monolayer of WSe2, one impact of a neutral 5 eV H atom, incident along the normal, on a line that passes 0.51 Å from Se at the top and 1.48 Å from W 1.7 Å below the top, slab at 0 K, depths below the host's highest atom, negative above it / r2SCAN molecular dynamics (remark: one trajectory, not a mean) / depth of the projectile (at 0.3 fs): -3.11 Å / depth of the projectile (at 2.3 fs): -2.48 Å / depth of the projectile (at 4.3 fs): -1.85 Å / depth of the projectile (at 6.4 fs): -1.22 Å / depth of the projectile (at 7.8 fs): -0.90 Å / depth of the projectile (at 9.3 fs): -0.90 Å
fluorinated (-111)-oriented surface of monoclinic-phase HfO2 with fluorine at 18.3 atoms per square nanometre, one impact of a neutral 50 eV Ar atom, incident along the normal, aimed at a point 0.1 Å from the highest atom, which is F, on a line that passes 0.08 Å from F 1.8 Å above the top and 0.69 Å from Hf at the top, slab at 0 K, depths below the host's highest atom, negative above it / r2SCAN molecular dynamics (remark: one trajectory, not a mean) / depth of the projectile (at 63.2 fs): -2.46 Å / depth of the projectile (at 104.9 fs): -2.75 Å / depth of the projectile (at 145.1 fs): -3.11 Å / depth of the projectile (at 187.1 fs): -3.48 Å
(110) face of silicon with one hydrogen atom bonded to each outermost atom, one impact of a neutral 25 eV Ar atom, incident along the normal, aimed at a point 0.1 Å from the highest Si atom, on a line that passes 0.91 Å from H 1.2 Å above the top and 0.10 Å from Si at the top, slab at 0 K, depths below the host's highest atom, negative above it / r2SCAN molecular dynamics (remark: one trajectory, not a mean) / depth of the projectile (at 1.2 fs): -4.04 Å / depth of the projectile (at 7.1 fs): -3.39 Å / depth of the projectile (at 13.1 fs): -2.74 Å / depth of the projectile (at 19.7 fs): -2.05 Å / depth of the projectile (at 26.9 fs): -1.41 Å / depth of the projectile (at 28.4 fs): -1.31 Å
bare Cu(111), one impact of a neutral 50 eV Ar atom, incident at 55° from the normal, on a line that passes 1.26 Å from Cu at the top and 0.38 Å from Cu at the top, slab at 0 K, depths below the host's highest atom, negative above it / r2SCAN molecular dynamics (remark: one trajectory, not a mean) / depth of the projectile (at 26.1 fs): -1.63 Å / depth of the projectile (at 30.7 fs): -1.36 Å / depth of the projectile (at 41.4 fs): -1.23 Å / depth of the projectile (at 56.2 fs): -2.12 Å / depth of the projectile (at 71.5 fs): -3.24 Å / depth of the projectile (at 86.8 fs): -4.37 Å
rearranged form of amorphous Si3N4 with F and NH, one impact of a neutral 5 eV H atom, incident along the normal, aimed at a point 0.1 Å from the highest Si atom, on a line that passes 0.69 Å from F 0.6 Å above the top and 0.10 Å from Si 0.8 Å below the top, slab at 0 K, depths below the host's highest atom, negative above it / r2SCAN molecular dynamics (remark: one trajectory, not a mean; a learned potential made the glass) / depth of the projectile (at 14.6 fs): -0.55 Å / depth of the projectile (at 16.9 fs): -0.48 Å / depth of the projectile (at 24.1 fs): -0.52 Å / depth of the projectile (at 26.4 fs): -0.61 Å / depth of the projectile (at 36.7 fs): -1.33 Å / depth of the projectile (at 44.1 fs): -1.92 Å
clean Mo(110), one impact of a neutral 50 eV Ar atom, incident along the normal, on a line that passes 1.56 Å from Mo at the top and 1.68 Å from Mo at the top, slab at 0 K, depths below the host's highest atom, negative above it / r2SCAN molecular dynamics (remark: one trajectory, not a mean) / depth of the projectile (at 27.9 fs): -0.05 Å / depth of the projectile (at 34.2 fs): 0.58 Å / depth of the projectile (at 38.5 fs): 0.86 Å / depth of the projectile (at 48.8 fs): 0.65 Å / depth of the projectile (at 75.6 fs): -0.58 Å / depth of the projectile (at 111.1 fs): -2.52 Å
uncovered TiN(100) substrate, one impact of a neutral 5 eV Cl atom, incident along the normal, on a line that passes 1.08 Å from N at the top and 1.12 Å from Ti 0.2 Å below the top, slab at 0 K, depths below the host's highest atom, negative above it / r2SCAN molecular dynamics (remark: one trajectory, not a mean) / depth of the projectile (at 1.3 fs): -3.22 Å / depth of the projectile (at 10.8 fs): -2.58 Å / depth of the projectile (at 20.3 fs): -1.96 Å / depth of the projectile (at 34.3 fs): -1.29 Å / depth of the projectile (at 58.7 fs): -1.58 Å / depth of the projectile (at 75.8 fs): -2.12 Å
Si0.5Ge0.5(100)-p(2×2) (clean, buckled dimers), one impact of a neutral 15 eV Ar atom, incident along the normal, on a line that passes 0.80 Å from Ge at the top and 1.81 Å from Ge 1.5 Å below the top, slab at 0 K, depths below the host's highest atom, negative above it / r2SCAN molecular dynamics (remark: one trajectory, not a mean) / depth of the projectile (at 1.3 fs): -3.79 Å / depth of the projectile (at 8.9 fs): -3.14 Å / depth of the projectile (at 16.7 fs): -2.49 Å / depth of the projectile (at 24.8 fs): -1.85 Å / depth of the projectile (at 34.8 fs): -1.24 Å / depth of the projectile (at 37.2 fs): -1.15 Å
bare a-InGaZnO4, one impact of a neutral 25 eV Ar atom, incident along the normal, on a line that passes 1.57 Å from Ga 1.9 Å below the top and 1.76 Å from O 2.2 Å below the top, slab at 0 K, depths below the host's highest atom, negative above it / r2SCAN molecular dynamics (remark: one trajectory, not a mean; a learned potential made the glass) / depth of the projectile (at 31.7 fs): 1.50 Å / depth of the projectile (at 38.5 fs): 2.09 Å / depth of the projectile (at 60.5 fs): 3.66 Å / depth of the projectile (at 100.4 fs): 5.16 Å / depth of the projectile (at 155.4 fs): 5.67 Å / depth of the projectile (at 255.9 fs): 4.49 Å